Computed values

Task: estimate the r2SCAN+U+rVV10 shifted to the HSE06 gap result for C12H22Cl2CoN2O12 (P-1).
Answer: index of refraction at 41° to the b-axis for a wavelength of 589 nm 1.49, refractive index at 589 nm in a direction 34° from the a axis 1.74 and refractive index n for 589 nm light polarised at 24° to the c axis 1.87

Q: What does r²SCAN give for WRuAl (Cmcm)?
A: The reflectivity at 450 nm is 53 %, the reflectivity at 550 nm is 52 %, the reflectivity at 633 nm is 47 % and the reflectivity at 650 nm is 47 %.

Task: estimate the r2SCAN+rVV10 result for ordered Hg0.25Cd0.75S (Pmn21).
Answer: average Bader charge of Hg 0.60 e, average Bader charge of Cd 0.94 e and average Bader charge of S -0.85 e

Q: What does r²SCAN give for MnFe2Ru (F-43m)?
A: The Re(ε) at 633 nm is -2.4 and the imaginary part of the dielectric constant at a wavelength of 633 nm is 35.

Task: estimate the r²SCAN result for Rh3Zn2In (P4/mmm).
Answer: E_f -0.48 eV/atom

Task: estimate the HSE06 result for LiTl2CrCl6 (P-3m1).
Answer: computed Eg (direct) 3.86 eV and computed band gap in the presence of spin-orbit coupling 3.84 eV

Q: What does r²SCAN give for Rb4CuCd3F12 (I4/mmm)?
A: The electron effective mass is 30.00 m_e.

Q: What does r²SCAN give for molybdenum disilicide (MoSi2) (Pnma)?
A: The solar absorptance of an opaque sample is 57 %, the T_vis of a 10 nm film is 28 %, the bandwidth of hyperbolic dispersion is 0.00 eV and the interband ε2 averaged over 800–2500 nm is 5.8.